DFT results

## cyclo-CH₂CHCHCHCHCH adsorbed on the Al/Ru-terminated RuAl(110) surface
optB88-vdW//rev-vdW-DF2 results
remark: the same calculation in rev-vdW-DF2 missed its lab check
formation energy (against CH4(g) and H2(g)): 4.72 eV

## AlSb, manganese on the aluminum site (MnAl), charge state -1, 5 unpaired electrons, free-carrier scattering neglected, defect concentration 1 × 10²⁰ cm⁻³
r2SCAN + T-matrix and Boltzmann transport results
remark: this method missed its lab check on dopants that give free carriers; the defect's scattering is probably a little low; leaves out scattering by the defect's spin or reorientation
lattice thermal conductivity at 300 K (free paths limited by boundaries to 20 nm): 4.75 W/(m K)
lattice thermal conductivity at 300 K (free paths limited by boundaries to 100 nm): 10.4 W/(m K)
lattice thermal conductivity at 300 K (free paths limited by boundaries to 1000 nm): 20.4 W/(m K)

## a-InGaO (In:Ga = 2:1), O atom (bonded to 3 In and 1 Ga; 3.15 Å from the defect) at an O vacancy with one H 2.8 Å away (charge -1; as H on metal; the missing O was bonded to 2 In and 2 Ga; the metals nearest to the vacant site are In at 1.8 Å, Ga at 1.9 Å, In at 2.2 Å, Ga at 2.5 Å and Ga at 3.6 Å)
HSE06 on r2SCAN geometries results
remark: such values missed their lab check; a learned potential made the glass; metals trap two of the electrons, and in HSE06 such forms are almost never as stable as charge +1; includes a lasting rearrangement of the glass
quadrupole coupling C_Q of ¹⁷O: 1.95 MHz

## tetragonal SrTiO₃, osmium on the titanium site (OsTi), charge +2, spin 1, about C1 symmetry, nucleus: Ti with 6 O at 1.88 to 2.01 Å, 3.94 Å from the atom with the most spin
HSE results
remark: some of the distortion may be the host's own
net spin on the atom (in its Voronoi cell): 0.006 electrons
net p spin on the atom (in its PAW sphere): -0.001 electrons
net d spin on the atom (in its PAW sphere): 0.006 electrons

## amorphous Ga-Zn oxide (Ga:Zn = 5:1), O atom (bonded to 3 Ga; 3.28 Å from the defect) at an O vacancy (charge +2; the missing O was bonded to 3 Ga; nearest metals Ga at 2.2 Å, Ga at 2.4 Å, Ga at 2.5 Å, Ga at 2.5 Å and Ga at 2.8 Å)
HSE06 on r2SCAN geometries results
remark: such values missed their lab check; a learned potential made the glass; includes a lasting rearrangement of the glass
quadrupole coupling C_Q of ¹⁷O: 5.75 MHz

## cubic In₂O₃, missing indium atom complexed with nitrogen on the oxygen site (VIn–NO), charge +1, spin 1/2, on the In site with 6 O at a mean 2.19 Å, about C1 symmetry, nucleus: In with 6 O at 2.15 to 2.33 Å, 3.49 Å from the atom with the most spin
HSE results
remark: this charge is never the stable one; the isotropic part lacks core polarization
isotropic ¹¹⁵In hyperfine coupling a: 18.7 MHz
axial ¹¹⁵In hyperfine coupling b (A∥ = a + 2b): 1.90 MHz

## loss of one H atom from adsorbed HCN to the Pt(111) surface, leaving CN* and H*
r2SCAN+rVV10//rev-vdW-DF2 results
remark: not checked against measurements
reaction energy (each species adsorbed separately): -0.10 eV

## monoclinic HfO₂(1̄11) hydroxylated to 2.3 bridged and 2.3 terminal OH groups/nm², I atom (bonded to Si, and to Hf of the surface) of intact adsorbed SiI4, 0.76 nm⁻² coverage
r2SCAN+rVV10 results
remark: partly dissociated, with a bond stretched by over 18%; at best metastable, as a reacted form is lower
bond length I-Si: 2.61 Å
bond length I-Hf (to the surface): 3.23 Å
height above the adsorbate-free surface's top heavy atom: 1.3 Å

## process H₂O + ZrF₃(NH₂) → NH₃ + ZrF₃(OH) in the aqueous phase, 1 molar in pure water, molecules treated as undissociated, explicit solvent omitted
ωB97M-V/SMD//B3LYP-D4 results
remark: checked against only a few measurements
Gibbs energy of reaction at 25 °C: -72.9 kJ/mol
electronic energy of reaction: -61.7 kJ/mol

## alpha-Al₂O₃, rhodium interstitial (Rhᵢ), charge 0, spin 1/2, about C1 symmetry, nucleus: O with 3 Al at 1.82 to 1.93 Å and 1 Rh at 2.03 Å, 2.03 Å from the atom with the most spin
HSE results
principal ¹⁷O hyperfine value (smallest in size): -20.8 MHz
principal ¹⁷O hyperfine value (middle in size): -21.7 MHz
principal ¹⁷O hyperfine value (largest in size): -50.7 MHz
core-polarization part of the isotropic ¹⁷O hyperfine coupling: 6.78 MHz

## antipolar orthorhombic Pbca ZrO₂ with a lanthanum cation fraction of 6.25% and a compensating oxygen-vacancy concentration of 1.56% of O sites, in-plane cell vectors of the polar phase's (001) plane scaled by -1% biaxial strain, own orientation of lowest energy, one special quasi-random Zr₃₀La₂O₆₃ cell
GGA-PBEsol results
remark: not checked against measurements
energy relative to the polar Pca21 film: -8.8 meV per formula unit

## ring opening of Si(OH)₂O(SiH₂O) (a cluster model for strained SiO₂) by H₃PO₄ in water at the Si–O bond of Si(OH)₂-O, associative pathway, 3 additional explicit waters, etchant concentration 1 mol/L
ωB97M-V/SMD//B3LYP-D4 results
remark: this method missed its lab check
Gibbs energy of the intermediate relative to the separated reactants (adduct, 25 °C): -1.4 kJ/mol